With HISS, we obtain for an O vacancy with added NH near the interface of SiO2 on the polar faces of 4H-SiC (in a-SiO$_{2}$ 0.9 Å from interface 1, the Si-face 4H-SiC(0001)/a-SiO$_{2}$ interface) (remark: one site in one model; not checked against measurements) a passivation reaction energy (negative if exothermic) exchanging atoms with N2 molecules and H2 molecules (Fermi level at mid-gap of 4H-SiC) of -2.99 eV and a passivation reaction energy (negative if exothermic) from NH3, releasing H2 (Fermi level at mid-gap of 4H-SiC) of -1.76 eV. With hybrid DFT (HSE06), we obtain for an O vacancy with added NH near the interface of orthorhombic HfO$_{2}$(100) on amorphous SiO$_{2}$ (at a depth of 0.3 Å in orthorhombic HfO$_{2}$, measured from interface 1) (remark: one site in one model; not checked against measurements) a passivation reaction energy (negative if exothermic) exchanging atoms with N2 molecules and H2 molecules (Fermi level at mid-gap of orthorhombic HfO2) of -1.26 eV and a passivation reaction energy (negative if exothermic) from NH3, releasing H2 (Fermi level at mid-gap of orthorhombic HfO2) of -0.15 eV. Calculations on an O vacancy with added NH near the interface of Al2O3 on As-terminated In0.5Ga0.5As(001) (1.0 Å into the amorphous Al2O3 from interface 1, the upper As-terminated (001) face of In0.5Ga0.5As against Al2O3) with DFT (r2SCAN) (remark: one site in one model; includes a wider rearrangement of the stack; not checked against measurements) yield a passivation reaction energy (negative if exothermic) exchanging atoms with N2 molecules and H2 molecules (Fermi level at mid-gap of In0.5Ga0.5As) of -2.22 eV and a passivation reaction energy (negative if exothermic) from NH3, releasing H2 (Fermi level at mid-gap of In0.5Ga0.5As) of -1.23 eV. Calculations on an interfacial O-vacancy–NH complex at the a-Al$_{2}$O$_{3}$/1L-MoS$_{2}$ interface (at a depth of 1.5 Å in amorphous Al$_{2}$O$_{3}$ from interface 1) with r2SCAN+rVV10 (remark: one site in one model; includes a wider rearrangement of the stack; a lower structure may be missing; not checked against measurements) yield a passivation reaction energy (negative if exothermic) exchanging atoms with N2 molecules and H2 molecules (Fermi level at mid-gap of monolayer MoS2) of -0.37 eV and a passivation reaction energy (negative if exothermic) from NH3, releasing H2 (Fermi level at mid-gap of monolayer MoS2) of 0.62 eV. With HISS, we obtain for an O vacancy with added NH near the interface of amorphous HfO2 on amorphous InGaZn4O7 (0.6 Å into the amorphous InGaZn4O7 from interface 1) (remark: one site in one model; a nearby site is lower; a lower state of another sort isn't counted; includes a wider rearrangement of the stack; a lower structure may be missing; the passivant doesn't stay bonded at the defect; an unsure charge correction; its depth differs with its charge; not checked against measurements) a passivation reaction energy (negative if exothermic) exchanging atoms with N2 molecules and H2 molecules (Fermi level at mid-gap of amorphous InGaZn4O7) of -2.18 eV and a passivation reaction energy (negative if exothermic) from NH3, releasing H2 (Fermi level at mid-gap of amorphous InGaZn4O7) of -0.95 eV. With HISS, we obtain for a Si dangling bond (backed by three Si) with added NH2 near the interface of nitrided SiO2 on Si(001) (in the silicon, 1.4 Å away from interface 1) (remark: one site in one model; the site was built around H, so may be tight; a lower structure may be missing; its depth differs with its charge; not checked against measurements) a passivation reaction energy (negative if exothermic) exchanging atoms with N2 molecules and H2 molecules (Fermi level at mid-gap of Si) of -2.46 eV and a passivation reaction energy (negative if exothermic) from NH3, releasing 1/2 H2 (Fermi level at mid-gap of Si) of -1.23 eV.